Simulation summary

| formula | space group | system | functional | result |
|---|---|---|---|---|
| L12 Ni3Ge | Pm-3m | - | mBEEF | density of states within about 0.4 eV of the Fermi level 0.627 states/eV per atom |
| Mg4 Ni1 Rh1 | I422 | - | OFR2 | density of states within about 0.4 eV of the Fermi level 0.465 states/eV per atom |
| H3 Mo2 W1 | Cmcm | - | hybrid DFT (HSE06) | density of states within about 0.4 eV of the Fermi level 0.330 states/eV per atom; shear modulus (Hill average) 164.3 GPa; Young's modulus (Hill average) 417.6 GPa; highest zone-centre vibration of the computed cell 1108 cm⁻¹; energy of mixing from WH and MoH in the P63/mmc structure -1.980 meV/atom; Poisson's ratio (Hill average) 0.271 |
| RuRh3 | Pm-3m | - | DFT (LDA) | density of states within about 0.4 eV of the Fermi level 1.189 states/eV per atom; energy of mixing from Rh and Ru in the Fm-3m structure 6.450 meV/atom |
| Ni2 Ta3 W1 | Fmm2 | - | DFT-PBEsol | density of states within about 0.4 eV of the Fermi level 0.878 states/eV per atom; shear modulus (Hill average) 117.4 GPa; Young's modulus (Hill average) 304.9 GPa; highest zone-centre vibration of the computed cell 352.8 cm⁻¹; energy of mixing from W2Ni and Ta2Ni in the I4/mcm structure -10.67 meV/atom; Poisson's ratio (Hill average) 0.298 |
| Al3 Mo2 Ru1 | P63/mmc | - | DFT (r2SCAN) | density of states within about 0.4 eV of the Fermi level 0.519 states/eV per atom |
| Sr2MgGa7 | C222 | - | DFT (r2SCAN) | density of states within about 0.4 eV of the Fermi level 0.258 states/eV per atom; highest zone-centre vibration of the computed cell 264.2 cm⁻¹ |
| As1 O4 Ru1 | I41md | - | BLYP+U | density of states within about 0.4 eV of the Fermi level 0.395 states/eV per atom |
| Sr2Ni4SiGe3 | Amm2 | - | r2SCAN+rVV10 | density of states within about 0.4 eV of the Fermi level 0.595 states/eV per atom; energy of mixing from SrNi2Si2 and SrNi2Ge2 in the I4/mmm structure -2.076 meV/atom |
| Fe2GaB2 | P2/m | - | DFT (LDA) | density of states within about 0.4 eV of the Fermi level 0.459 states/eV per atom; spin polarisation near the Fermi level -14.39 %; largest spin moment on one atom 1.426 μB |
| Te4 W3 | P63/m | uniaxial strain ε = +1.5% along [1-100] | DFT-PBEsol | density of states within about 0.4 eV of the Fermi level 0.583 states/eV per atom; energy relative to the unstrained cell 1.475 meV/atom; uniaxial stress, positive in tension 1.321 GPa |
| Ba1 Ca2 F6 Sr3 | C2/m | - | DFT (r2SCAN) | density of states within about 0.4 eV of the Fermi level 0.427 states/eV per atom; highest zone-centre vibration of the computed cell 317.7 cm⁻¹; energy of mixing from BaSrF2 and CaSrF2 in the R-3m structure 14.30 meV/atom |